DFT results

Compound & Space group & Method & Absorption of a small sphere in water (400 to 700 nm) [μm²/μm³] & Absorption of a small sphere in water (700 to 1350 nm) [μm²/μm³] \\
\hline
YTaAl & P4/nmm & r²SCAN & 19 & 6.0 \\
LaY4S5 & Immm & r²SCAN & 63 & 3.1 \\
Y6CSe5 & C2/m & r²SCAN & 20 & 19 \\
Ca2Pd2Bi3 & C2/m & r2SCAN+rVV10 & 19 & 5.6 \\